Computed values

Cd2Cl6CsK (space group Fm-3m) was studied in PBEsol (remark: doubtful: the cell and its end members may not have kept one structure), where its energy of mixing from CsCdCl3 and KCdCl3 in the Pm-3m structure equals 0.654 meV/atom.